Simulation summary

hexagonal elemental ruthenium [P6₃/mmc], decohesion at a (0001) layer of tellurium atoms substituting for ruthenium, 3.95 Te atoms/nm² (1 per 4 primitive surface cells), charge-neutral supercell, cleaved between atomic layers 2.13 Å apart; r2SCAN+rVV10 on r2SCAN geometries (remark: not checked against measurements); W_sep(with Te) − W_sep(pure) per Te atom for rigid cleavage -2.61 eV; peak cohesive stress in unrelaxed cleavage, approximated by the stress at r2SCAN's peak-stress opening 32.0 GPa; relative change in maximum cleavage stress with respect to the pristine crystal, estimated at the separation where the r²SCAN traction peaks -23.9 %